Computed values

| Compound | System | Functional | Remark | Change in adsorption energy from the clean surface (positive if weaker) [eV] |
|---|---|---|---|---|
| CH3CH2I adsorbate on Ru(0001) predosed with 0.6 p-cymene per square nanometre | 1.59 nm² cell, cymene: p-cymene | RPBE//rev-vdW-DF2 | the same calculation in rev-vdW-DF2 missed its lab check on clean surfaces; the clean surface's cell may differ in width | 0.16 |